Simulation summary

crystal  symmetry  theory  result
C₁₂H₉ClN₄OS  P1̄  r²SCAN+rVV10 shifted to the HSE06 gap  static refractive index n(0) 1.88; electronic dielectric constant 3.53; refractive index n (λ = 589 nm) 1.95; optical birefringence (λ → ∞) 0.547; Δn at 589 nm 0.637; V-number 15
NaCaMnBr5  C2/c  DFT-HSE06  calculated smallest valence-to-conduction band separation at the same k-point 4.97 eV
Fr2AuSbCl6  Fm-3m  r²SCAN+rVV10  highest pure quadrupole resonance frequency of chlorine 15.6 MHz
La₂Ge₂Se  R3̄m  r²SCAN+rVV10  d_NN(Ge–Ge) 2.52 Å; nearest-neighbour La–Se distance 3.12 Å
VFeIrAl  F4̄3m  DFT-r2SCAN  plasma frequency ω_p 2.66 eV; rms electron group velocity at E_F 3.05 ×10⁵ m/s; interconnect figure of merit ρλ 22.1 ×10⁻¹⁶ Ω m²
NaTlSe  Pnma  r²SCAN+rVV10  effective hole mass parallel to b 0.38 m_0; hole eff. mass (c direction) 0.88 m_0; m_h* along a 0.94 m_0
Zr₃Rh₄Zn  R3̄m  DFT-r2SCAN  average volume per atom 16.7 A^3/atom
Ba3Mn2IrO9  R-3m  DFT-HSE06  size of the largest magnetic moment inside any manganese atomic sphere 2.67 μB; size of the largest magnetic moment inside any iridium atomic sphere 0.49 μB; size of the largest magnetic moment inside any oxygen atomic sphere 0.10 μB
LaEuTe₂  R3̄m  r²SCAN+rVV10  average volume of lanthanum atoms by Bader partitioning 24.8 Å³; average volume of europium atoms by Bader partitioning 21.7 Å³; average volume of tellurium atoms by Bader partitioning 44.3 Å³
HgMnI3  P-1  r²SCAN+U+rVV10  magnetic moment 0.00 μB/atom
Cs₂NaTlAs₂  Ibam  r²SCAN+rVV10  average Cs Bader charge 0.69 e; average Na Bader charge 0.80 e; average Tl Bader charge 0.26 e; average As Bader charge -1.23 e
FeCo3Si4  R3  DFT-r2SCAN  electronic DOS at the Fermi energy 0.23 per eV per atom